First-principles data

With r2SCAN on r2SCAN+rVV10 geometries, we obtain for an antipolar Pbca Hf₀.₅Zr₀.₅O₂ (100) slab in vacuum (6 cation layers) (indexed on a 10.0 × 5.2 × 5.1 Å cell, Hf and Zr in alternate planes, with 2 HCl taken up on each face per 27 Å² cell) (remark: not checked against measurements; sensitive to the arrangement of H) a magnitude of the vacuum-level offset between the two faces of 0.00 eV.

With PBEsol on r2SCAN+rVV10 geometries, we obtain for a free-standing (10-10) film of 10 cation layers cut from α (corundum, R-3c) Ga2O3 (indexed on a 5.0 × 5.0 × 13.4 Å cell, with 3 H2O taken up on each face per 67 Å² cell) (remark: not checked against measurements; sensitive to the arrangement of H) a magnitude of the vacuum-level offset between the two faces of 0.00 eV.

With r2SCAN+rVV10, we obtain for a free-standing (110) film of 10 cation layers cut from zinc blende (F-43m) GaN (indexed on a 4.5 × 4.5 × 4.5 Å cell, 2×2 cell, with 3 HF taken up on each face per 57 Å² cell) (remark: not checked against measurements; sensitive to the arrangement of H) a magnitude of the vacuum-level offset between the two faces of 0.01 eV and an ionization energy shift with respect to the bare film (referenced to the bulk band edge, average of both faces) of 1.32 eV.

Calculations on an unsupported 8-cation-layer HfO₂ (101) slab cleaved from the tetragonal P42/nmc phase (indexed on a 3.6 × 3.6 × 5.2 Å cell, with 4 H2O taken up on each face per 45 Å² cell) with r2SCAN+rVV10 (remark: not checked against measurements; it may have no barrier to the lower form; sensitive to the arrangement of H; only metastable) yield a magnitude of the vacuum-level offset between the two faces of 0.00 eV and an ionization energy shift with respect to the bare film (referenced to the bulk band edge, average of both faces) of -1.95 eV.

With r2SCAN+rVV10, we obtain for a 6-cation-layer (100) free-standing slab of AlN in the body-centred tetragonal (P42/mnm) phase (indexed on a 5.3 × 5.3 × 3.1 Å cell, 2×1 cell, with 3 H2O taken up on each face per 33 Å² cell) (remark: not checked against measurements; sensitive to the arrangement of H) a magnitude of the vacuum-level offset between the two faces of 0.00 eV and an ionization energy shift with respect to the bare film (referenced to the bulk band edge, average of both faces) of -0.73 eV.